First-principles data

r²SCAN predicts that MgCdZnHgS4 in Pmm2 has an isotropic aggregate V<sub>S</sub> of 2.075 km/s and a Debye temperature (elastic) of 243.4 K. PBEsol gives Au<sub>2</sub>SiSe<sub>3</sub> in Cc an isotropic aggregate V<sub>S</sub> of 1.464 km/s and a Debye temperature (elastic) of 170.4 K.